compound & symmetry & method & atomic volume [Å3/atom] \\
\hline
ZrSSe & P3m1 & optB88-vdW & 24.2 \\